vdW-DF3-opt2 predicts that trigonal HfMoSe2Te2 [P3m1, no. 156] has a heat of formation of -0.6 eV/atom.

optB88-vdW gives tetragonal TiVSi [P4/nmm, no. 129] a heat of formation of -0.6 eV/atom.

SevenNet-l3i5 (machine-learned potential) predicts that orthorhombic LiHfNO [Pmmn, no. 59] has a heat of formation of -2.2 eV/atom.

LDA gives cubic CsCaIrH6 [F-43m, no. 216] (remark: doubtful: it includes the strain energy of another functional's geometry) a heat of formation of -0.5 eV/atom.

LDA gives hexagonal LiCdP [P63mc, no. 186] (remark: doubtful: it includes the strain energy of another functional's geometry) a heat of formation of -0.4 eV/atom.

MACE-MPA-0 (machine-learned potential) predicts that monoclinic Pt2Si2SO5 [Cm, no. 8] (remark: doubtful: it includes the strain energy of another functional's geometry) has a heat of formation of -1.4 eV/atom.

MS2 gives rhombohedral Mg2SnGeS6 [R3, no. 146] (remark: doubtful: it includes the strain energy of another functional's geometry) a heat of formation of -0.8 eV/atom.

GGA-PBEsol predicts that tetragonal SrCaF4 [I41/amd, no. 141] has a heat of formation of -3.9 eV/atom.